Calculated properties

According to r²SCAN on r²SCAN+rVV10 geometries, the reaction P=O + H2 → P(H)-OH of one molecule with one P=O bond in borophosphosilicate glass with three B and two P to 14 Si (modelled as Si28B6P4O75) (at one 1.45 Å bond picked as typical, with the attacked P bonded to O at 1.45, O at 1.56, O at 1.56 and O at 1.58 Å, and the double bond's O to 1 P) (remark: not checked against measurements; the glass is a bond-switching model) has a ΔE(free molecule + empty glass → pre-reaction complex) of 0.37 eV.